DFT results

ωB97X-D3(BJ) gives the gas-phase ligand exchange Ti(N(CH3)2)3Cp + Si2H6 → TiH(N(CH3)2)2Cp + CH3N(CH3)SiH2SiH3 a Ti-H bond length in the first product (bond formed by the reaction) of 1.71 Å, a MBO of the newly formed Ti–H bond in product 1 of 0.92, a Hirshfeld charge q(Ti) in the first product of 0.36 e, a distance between the newly bonded Si and N atoms in the second product of 1.72 Å, a Mayer bond index for the Si-N bond formed in the second product of 1.12 and a q(Si) (Hirshfeld, reaction site, second product) of 0.26 e.